Simulation summary

| Crystal | System | Functional | Nearest-neighbour Ti–Si spacing (minimum) [Å] | Nearest-neighbour Ti–Ni spacing (minimum) [Å] | QTAIM (Bader) atomic charge of the Ti solute [e] | Grain boundary expansion relative to the clean boundary, measured along the boundary normal [Å] |
|---|---|---|---|---|---|---|
| MnP-type NiSi (111) twin boundary with Ti in place of Ni | 2.63 solute atoms per nm² | DFT-r2SCAN | 2.52 | 2.59 | 1.30 | 0.09 |